DFT results

Within HSE, K2NaInH6 (Fm-3m) is found to have a calculated direct gap E_g^dir of 2.63 eV and a calculated band gap in the presence of spin-orbit coupling of 2.21 eV.